Simulation summary

Calculations on the (110) surface plane of L10 MnGa (d<sub>slab</sub> = 7.7 Å) with DFT-PBE yield a N(E) within ~0.2 eV of E<sub>F</sub> of 0.860 states/eV per atom and a largest local magnetic moment (spin contribution) of 3.138 μB.